Computed values

r2SCAN on HSE06 geometries predicts that ruthenium on the titanium site (Ru_Ti) in rutile titanium dioxide (P42/mnm) (charge +2, spin 1, about C2 symmetry, nucleus: Ti with 6 O at 1.89 to 2.13 Å, 3.66 Å from the atom with the most spin, mean of 2 alike) (remark: not checked against measurements; the sign means little, as η is near 1) has a ⁴⁷Ti quadrupolar coupling constant of 24.2 MHz.